First-principles data

We ran r2SCAN+rVV10 on Ni2Pt2Al3Si5 (space group Fmm2) (remark: doubtful: it includes the strain energy of another functional's geometry) and found that its energy of mixing from NiPtAl4 and NiPtSi4 in the P4/mmm structure is -122.1 meV/atom.

When a (100) thin film of Zr4N5 (approximately 11 Å thick, with C on the outermost N sites) is calculated with HSE06, the computed band gap is 0.00 eV.

We ran r2SCAN+rVV10+SOC on Cs2Pd3S4(110) surface (space group Fmmm, orthorhombic) (thickness t = 10.8 Å) (remark: doubtful: it includes the strain energy of another functional's geometry) and found that its surface energy is 0.94 J/m2.

When Au2Cu8Si (space group C2/m, monoclinic) is calculated with r²SCAN, the shortest distance between two atoms is 2.469 Å.

When a 2D sheet of ZnPS3 (space group P-1, triclinic) (2 ML) is calculated with HISS, the electron effective mass is 0.65 m_e.

When a Si dopant on a Sb site in In3SbS6 (space group P21/m, monoclinic) (sublattice concentration 1/4) is calculated with PBEsol (remark: doubtful: this method may have relaxed the cell to another structure than the given one), the largest spin moment on one atom is 0.209 μB.

We ran LDA on AgCu5Zn4(101) surface (space group P4/mmm, tetragonal) (thickness t = 11.4 Å) and found that its work function is 4.52 eV.

We ran r2SCAN+SOC on MgSc2Hf(110) surface (space group P4/mmm, tetragonal) (thickness t = 11.3 Å) and found that its computed band gap is 0.00 eV.